Zn3SSeTe (Pm), neutral Se vacancy (site 1 of 2), 24-atom cell; HSE06; computed maximum gap around the Fermi energy 1.581 eV; computed gap between the highest occupied and lowest unoccupied levels 1.581 eV